formula  symmetry  functional  mean atomic volume [Å³/atom]
Ga$_{4}$In$_{2}$TeS$_{3}$Se$_{2}$  Cm  r2SCAN+rVV10+SOC  26.4
Yb$_{4}$Sb$_{2}$O  I4/mmm  HSE06  26.1